When BaHfN2 (space group P4/nmm) is calculated with r2SCAN+rVV10, the density is 8.04 g/cm³, the energy above competing phases is -111 meV/atom and the cohesive energy is 6.28 eV/atom.